Compound & Symmetry & System & Functional & Remark & Result & measured \\
\hline
tetragonal Cu$_3$Ag$_5$ & No. 107 & - & DFT-r2SCAN & doubtful & polycrystalline shear modulus in the Voigt-Reuss-Hill approximation 29.35 GPa; isotropic Young's modulus in the Voigt–Reuss–Hill (VRH) scheme 81.30 GPa; Poisson's ratio (Voigt–Reuss–Hill average) 0.385; polycrystalline longitudinal sound velocity 3.959 km s⁻¹; transverse elastic wave velocity in the polycrystal 1.712 km s⁻¹; θ$_D$ from elastic constants 232.8 K & - \\
tetragonal AuCoCaSi$_2$ & No. 119 & - & SevenNet-0 (machine-learned potential) & - & polycrystalline shear modulus in the Voigt-Reuss-Hill approximation 23.99 GPa; isotropic Young's modulus in the Voigt–Reuss–Hill (VRH) scheme 66.48 GPa; single-crystal elastic constant C11 121.2 GPa; single-crystal elastic constant C12 68.89 GPa; single-crystal elastic constant C13 88.55 GPa; single-crystal elastic constant C33 158.5 GPa & - \\
tetragonal YLaNa$_2$S$_4$ & No. 119 & - & DFT-PBEsol & - & polycrystalline shear modulus in the Voigt-Reuss-Hill approximation 29.98 GPa; isotropic Young's modulus in the Voigt–Reuss–Hill (VRH) scheme 75.39 GPa; single-crystal elastic constant C11 136.2 GPa; single-crystal elastic constant C12 29.82 GPa; single-crystal elastic constant C13 25.34 GPa & - \\
ZrSi2 & P6222 & - & PET-OMat-S (machine-learned potential) & - & polycrystalline shear modulus in the Voigt-Reuss-Hill approximation 76.91 GPa; isotropic Young's modulus in the Voigt–Reuss–Hill (VRH) scheme 190.2 GPa; single-crystal elastic constant C11 222.5 GPa; single-crystal elastic constant C12 53.42 GPa; single-crystal elastic constant C13 65.34 GPa; single-crystal elastic constant C33 277.4 GPa & ZrSi2 (orthorhombic, Cmcm): Young's modulus 270 GPa \\
tetragonal Ru$_2$V$_2$Ti$_2$NbZr & No. 115 & - & PET-OMat-S (machine-learned potential) & - & polycrystalline shear modulus in the Voigt-Reuss-Hill approximation 53.67 GPa; isotropic Young's modulus in the Voigt–Reuss–Hill (VRH) scheme 143.5 GPa; single-crystal elastic constant C11 215.8 GPa; single-crystal elastic constant C12 122.4 GPa; single-crystal elastic constant C13 102.1 GPa; single-crystal elastic constant C33 230.9 GPa & - \\
tetragonal V$_2$HfN & No. 129 & - & PET-OMat-S (machine-learned potential) & doubtful: the cell is unstable against strain in DFT & polycrystalline shear modulus in the Voigt-Reuss-Hill approximation 81.47 GPa; isotropic Young's modulus in the Voigt–Reuss–Hill (VRH) scheme 215.3 GPa; single-crystal elastic constant C11 332.6 GPa; single-crystal elastic constant C12 157.0 GPa; single-crystal elastic constant C13 128.1 GPa; single-crystal elastic constant C33 319.4 GPa & - \\
orthorhombic YSbS & No. 59 & using the YAsS cell parameters & PET-OMAD-S (machine-learned potential) & - & polycrystalline shear modulus in the Voigt-Reuss-Hill approximation 69.77 GPa; isotropic Young's modulus in the Voigt–Reuss–Hill (VRH) scheme 178.8 GPa; Poisson's ratio (Voigt–Reuss–Hill average) 0.282; polycrystalline longitudinal sound velocity 5.854 km s⁻¹; transverse elastic wave velocity in the polycrystal 3.228 km s⁻¹; θ$_D$ from elastic constants 394.1 K & - \\
orthorhombic Cd$_2$HgTe$_3$ & No. 44 & - & DFT-PBEsol & - & polycrystalline shear modulus in the Voigt-Reuss-Hill approximation 14.04 GPa; isotropic Young's modulus in the Voigt–Reuss–Hill (VRH) scheme 37.87 GPa; Poisson's ratio (Voigt–Reuss–Hill average) 0.348; polycrystalline longitudinal sound velocity 3.045 km s⁻¹; transverse elastic wave velocity in the polycrystal 1.468 km s⁻¹; θ$_D$ from elastic constants 151.2 K & - \\